Formula, Space group, System, Functional, Result
BaScAuSe3 (barium scandium gold selenide), "P21/m, monoclinic", "(010) surface, 4.1 Å film", r2SCAN meta-GGA, surface energy 0.38 J/m2
Cu2HgSnSe2S2, "Fmm2, orthorhombic", -, DFT (PBEsol), energy of mixing from Cu2HgSnSe4 and Cu2HgSnS4 in the I-42m structure 5.577 meV/atom
HfSnSe4 (hafnium tin selenide), "P21/m, monoclinic", "nanosheet, 2 layers", DFT-LDA, ionization potential 6.00 eV
GeBiTe3, "P-31m, trigonal", -, HSE06+D3(BJ), calculated smallest direct gap 0.825 eV; hole mass (harmonic mean over directions) 0.446 m_e
intermetallic PdAu3In2, "C2/m, monoclinic", -, DFT (PBEsol), elastic Debye temperature 150.5 K
intermetallic SrCa3Ag8Al8, "I4mm, tetragonal", -, HSE06 hybrid DFT, calculated band gap 0.00 eV
ordered ScAs0.5Sb0.5, "P4/mmm, tetragonal", "substitutional Se on the As site (Se_As), 1 in 8", r2SCAN meta-GGA, lattice constant a 4.025 Å; lattice constant c 5.700 Å; mean distance from the doped site to its 6 nearest neighbours 2.919 Å; change in volume per atom 0.071 %
Cd3Zn5S5Se3, P1, "neutral S-on-Se antisite (next to 3 Cd and 1 Zn), 32-atom cell, from the pure elements", DFT (PBEsol), formation energy -0.33 eV
intermetallic Pd5Zn(10-10), "P-62m, hexagonal", 4.1 Å film, DFT (PBEsol), surface energy 1.97 J/m2
orthorhombic barium indate, -, "substitutional Zn on the In site (Zn_In) (6-fold site), 1 in 8", PET-OMat-S (machine-learned potential), substitution energy 1.71 eV
CsKZn2As2 (cesium potassium zinc arsenide), "P-3m1, trigonal", "(11-20) surface, 10.5 Å film", PET-MAD-S 1.6 (machine-learned potential), surface energy 0.45 J/m2
intermetallic Pd2Au2Ag3(001), "C2/m, monoclinic", 12.5 Å film, r2SCAN meta-GGA, work function 4.34 eV